Computed values

Compound & Symmetry & System & Method & Remark & Result \\
\hline
half-Heusler TaFeSb & F-43m & +2.4% biaxial strain in the (111) plane & DFT (PBEsol) & without LO-TO splitting & top optical phonon 281 cm⁻¹ \\
AgCu & P63/mmc & - & r2SCAN meta-GGA & - & energy of formation 0.36 eV per atom \\
LaSc$_2$Zn & P4mm, #99 & - & DFT (PBEsol) & - & elastic constant C13 47.22 GPa; elastic constant C33 68.57 GPa; elastic constant C44 36.40 GPa; Drude plasma energy (mean over directions) 2.936 eV; Drude plasma energy (in the basal plane) 3.248 eV; Drude plasma energy (along c) 2.181 eV \\
Zr2AlIn & Pmmm & - & DFT-LDA & - & density of states within about 0.2 eV of the Fermi level 0.725 states/eV per atom; mean Fermi velocity 4.063 10⁵ m/s \\